Formula	Symmetry	System	Functional	Remark	Nearest-neighbor Li-N distance (charge state -1) [angstrom]
ScAl7N8	Cm	interstitial Li, an ordered alloy	DD-RSH-CAM	this charge state isn't settled	1.90